[DFT (LDA)] HfTiN2 (space group P4/mmm), (110) surface, 4.4 Å film: N(E) within ~0.2 eV of EF = 0.549 states/eV per atom
[r2SCAN+D3(BJ)-ATM] InGaPAs (space group Cm), Si substituting for P (next to 2 Ga and 2 In), 16.7% Si: calculated maximum gap around the Fermi energy = 0.885 eV, calculated gap between the highest occupied and lowest unoccupied levels = 0.000 eV
[PBE+D3(BJ)] ordered InSbSe₁.₅Te₁.₅ (space group #8), nanosheet, 1 layer: E_vac − E_VBM = 5.43 eV
[rVV10] S₄SnTi (space group #10), nanosheet, 2 layers: work function Φ = 6.47 eV